DFT results

According to HSE06 ΔSCF on r2SCAN+rVV10 geometries, a C atom (in C4H12N, which has no bond to the surface; bonded to 3 H and C; one of 3 alike) of reacted tBuNH2 (turned into C4H12N (with H from the slab, with no bond to the surface)) on amorphous SiO2 with 4.1 OH groups/nm² (at a coverage of 0.69/nm²) (remark: not checked against measurements; one small patch, and a learned potential made the glass; the surface is metastable, as it has a lower form; other products may be lower) has a core-level C 1s binding-energy shift (relative to C bonded to 3 H and C in gaseous tBuNH2) of 0.44 eV.